Computed values

We ran r2SCAN on helium interstitial migration in rhombohedral lanthanum aluminate (path: the lowest for long-range travel, charge 0) (remark: rough, as the host's stress is far from linear; depends on the cell's size; not checked against measurements) and found that its lowest principal value of the migration dipole tensor, P_saddle − ⟨P_ground⟩ with the ground state averaged over its orientations (positive when it dilates the lattice) is -5.0 eV, its intermediate principal component of the activation elastic dipole, saddle point minus orientation-averaged ground state (positive if it expands the crystal) is -3.7 eV and its maximum eigenvalue of the elastic dipole difference P_saddle − ⟨Pgs⟩, with ⟨ ⟩ the average over orientations (positive = expansive) is 16.0 eV.
We ran r2SCAN on potassium interstitial migration in tetragonal germanium dioxide (path: the lowest for long-range travel along one line, charge +1) (remark: not checked against measurements) and found that its lowest principal value of the migration dipole tensor, P_saddle − ⟨P_ground⟩ with the ground state averaged over its orientations (positive when it dilates the lattice) is -0.2 eV, its intermediate principal component of the activation elastic dipole, saddle point minus orientation-averaged ground state (positive if it expands the crystal) is 1.9 eV and its maximum eigenvalue of the elastic dipole difference P_saddle − ⟨Pgs⟩, with ⟨ ⟩ the average over orientations (positive = expansive) is 3.5 eV.